DFT results

Cs2KAlP2 (space group Ibam) / r2SCAN+rVV10 shifted to the HSE06 gap / computed onset–gap separation (E_onset − E_gap) 0.14 eV / direct absorption edge (α = 10 μm⁻¹) 2.62 eV / direct contribution to the absorption coefficient at 589 nm 1.2 per μm / maximum theoretical PV efficiency for a 0.5-micrometer-thick absorber (direct absorption only) 19.5 %
Rb2DyHoTe4 (space group P2/m) / r2SCAN+rVV10 shifted to the HSE06 gap (remark: 4f levels left out) / computed onset–gap separation (E_onset − E_gap) 0.94 eV / direct absorption edge (α = 10 μm⁻¹) 2.94 eV / direct contribution to the absorption coefficient at 589 nm 0.00 per μm / maximum theoretical PV efficiency for a 0.5-micrometer-thick absorber (direct absorption only) 3.9 %
Bi2Se3 (space group C2/m) / r2SCAN+rVV10 shifted to the HSE06 gap / computed onset–gap separation (E_onset − E_gap) 0.45 eV / direct absorption edge (α = 10 μm⁻¹) 1.77 eV / direct contribution to the absorption coefficient at 589 nm 30 per μm / maximum theoretical PV efficiency for a 0.5-micrometer-thick absorber (direct absorption only) 20.7 %
NaCrSe2 (space group R-3m) / r2SCAN shifted to the HSE06 gap / computed onset–gap separation (E_onset − E_gap) 0.65 eV / direct absorption edge (α = 10 μm⁻¹) 2.30 eV / direct contribution to the absorption coefficient at 589 nm 2.4 per μm / maximum theoretical PV efficiency for a 0.5-micrometer-thick absorber (direct absorption only) 13.1 %
BaIn2Te4 (space group I4/m) / r2SCAN+rVV10 shifted to the HSE06 gap / computed onset–gap separation (E_onset − E_gap) 0.84 eV / direct absorption edge (α = 10 μm⁻¹) 2.49 eV / direct contribution to the absorption coefficient at 589 nm 0.00 per μm / maximum theoretical PV efficiency for a 0.5-micrometer-thick absorber (direct absorption only) 8.6 %
K2DyHoSe4 (space group P2/m) / r2SCAN+rVV10 shifted to the HSE06 gap (remark: 4f levels left out) / computed onset–gap separation (E_onset − E_gap) 0.80 eV / direct absorption edge (α = 10 μm⁻¹) 3.61 eV / direct contribution to the absorption coefficient at 589 nm 0.00 per μm / maximum theoretical PV efficiency for a 0.5-micrometer-thick absorber (direct absorption only) 0.9 %
Cs2PbCrCl6 (space group I4/m) / r2SCAN+U+rVV10 shifted to the HSE06 gap / computed onset–gap separation (E_onset − E_gap) 0.13 eV / direct absorption edge (α = 10 μm⁻¹) 4.57 eV / direct contribution to the absorption coefficient at 589 nm 0.00 per μm / maximum theoretical PV efficiency for a 0.5-micrometer-thick absorber (direct absorption only) 3.4 %
LiCu2AsSe4 (space group I-42m) / r2SCAN shifted to the HSE06 gap / computed onset–gap separation (E_onset − E_gap) 0.02 eV / direct absorption edge (α = 10 μm⁻¹) 1.38 eV / direct contribution to the absorption coefficient at 589 nm 34 per μm / maximum theoretical PV efficiency for a 0.5-micrometer-thick absorber (direct absorption only) 29.7 %